Simulation summary

Calculations on the reaction AsH3(g) → AsH2* + H* (dissociative adsorption) at the two atoms of one dimer (bare Si and bare Si) on clean silicon (001) 2×1 surface under an equibiaxial in-plane strain of −3.0% (2.22 nm² supercell) with r²SCAN+rVV10 yield a product-state bond length of the newly formed As–Si bond of 2.38 Å and a product-state bond length of the newly formed H–Si bond of 1.49 Å.